cubic perovskite NbBaO3 (Pm-3m) | PBEsol | shear modulus μ 98 GPa | Young's modulus E 251 GPa
AlAs/AlGaAs (Al content 12.5%) heterojunction (substrate: GaAs(001)) | HSE06+SOC | band offset CBM(Al0.125Ga0.875As) − CBM(AlAs) -0.0178 eV | band offset VBM(AlAs) − VBM(Al0.125Ga0.875As) -0.515 eV | computed energy gap of AlAs 1.97 eV | computed energy gap of Al0.125Ga0.875As 1.44 eV
P63/mmc Ti3Al(0001) on Fm-3m ZrO2(111) | r2SCAN+rVV10 | shortest nearest-neighbour distance across the interface 1.93 angstrom | interface dipole potential 0.855 eV
R3m KNO3(11-20) on I-42d CuGaS2(110) | r2SCAN+rVV10 | work per unit area to separate the interface into two free surfaces 0.375 J m-2 | shortest nearest-neighbour distance across the interface 2.05 angstrom | interface dipole potential -1.66 eV
P63/mmc Mg(0001) on P4/nmm ZrSiSe(001) | r2SCAN+rVV10 | work per unit area to separate the interface into two free surfaces 0.693 J m-2 | shortest nearest-neighbour distance across the interface 2.58 angstrom | ΔΦ (Mg relative to ZrSiSe) -1.04 eV
Hg0.1875Zn0.8125S0.125Te0.875/Hg0.375Cd0.5625Mg0.0625S0.375Se0.375Te0.25 heterojunction (substrate: GaSb(110)) | HSE06+SOC | band offset CBM(Hg0.375Cd0.5625Mg0.0625S0.375Se0.375Te0.25) − CBM(Hg0.1875Zn0.8125S0.125Te0.875) -0.930 eV | band offset VBM(Hg0.1875Zn0.8125S0.125Te0.875) − VBM(Hg0.375Cd0.5625Mg0.0625S0.375Se0.375Te0.25) 0.403 eV | computed energy gap of Hg0.1875Zn0.8125S0.125Te0.875 1.34 eV | computed energy gap of Hg0.375Cd0.5625Mg0.0625S0.375Se0.375Te0.25 0.815 eV
1T-PtTe2(0001)/cubic VN(100) interface | r2SCAN+rVV10 | work per unit area to separate the interface into two free surfaces 0.675 J m-2 | shortest nearest-neighbour distance across the interface 2.93 angstrom | ΔΦ (PtTe2 relative to VN) 0.749 eV
cubic Ir(111)/quartz-type AlAsO4(0001) interface | r2SCAN+rVV10 | shortest nearest-neighbour distance across the interface 2.09 angstrom | interface dipole potential 0.966 eV
Im-3m Nb(111) on P63/mmc BaAgSb(0001), fit 2 | r2SCAN+rVV10 | shortest nearest-neighbour distance across the interface 2.87 angstrom | interface dipole potential 2.57 eV
3C-Ag(110)/cubic ZrO2(110) interface | r2SCAN+rVV10 with HSE06 band edges (remark: this method failed a lab check: a barrier's change between two metals on one substrate) | Schottky barrier Φn 1.70 eV | Schottky barrier Φp 3.30 eV
orthorhombic Ni2Si(100)/SiO2(110) [I-42d] interface | r2SCAN+rVV10 | shortest nearest-neighbour distance across the interface 1.68 angstrom
cubic TiN(100)/tetragonal PrOCl(001) interface | r2SCAN+rVV10 | shortest nearest-neighbour distance across the interface 2.72 angstrom | interface dipole potential -0.212 eV
V(110) deposited on ZnAl2O4(001) | r2SCAN+rVV10 with HSE06 band edges | Schottky barrier Φn 1.65 eV
Ba3ZnNb2O9 (P-3m1) | r2SCAN | work of adhesion Wad on Pd(001) (r2SCAN) 0.57 J m-2
F-43m GaAs(110) on Pn-3m SiC2N4(110) | r2SCAN+rVV10 with HSE06 band edges | band offset VBM(GaAs) − VBM(SiC2N4) 2.76 eV | band offset CBM(GaAs) − CBM(SiC2N4) -1.49 eV
tetragonal Hf3Ge2(100)/cubic Ba3SnO(110) interface | r2SCAN+rVV10 | work per unit area to separate the interface into two free surfaces 1.38 J m-2 | shortest nearest-neighbour distance across the interface 2.93 angstrom | ΔΦ (Hf3Ge2 relative to Ba3SnO) 1.70 eV